Compound  Symmetry  Method  Nearest-neighbour spacing d(Co–Co) [Å]  La–Co nearest-neighbor distance [Å]  La–Pt nearest-neighbor distance [Å]
La5Co2Pt  I4/mcm  DFT-r2SCAN  2.81  2.89  3.25